When Cl on C's site next to N on C's site in 4H-SiC (space group P63mc) (4H polytype, charge -1, spin 1/2, on the hexagonal site of C and the hexagonal site of C, about C1 symmetry, nucleus: Cl with 2 Si at 2.14 to 2.43 Å, part of the defect, 2.43 Å from the atom with the most spin) is calculated with DD-PBE0 on HSE06 geometries, the ³⁵Cl NQCC is -22.8 MHz and the ∫(ρ↑ − ρ↓) dV over the atom's Voronoi cell is 0.020 electrons.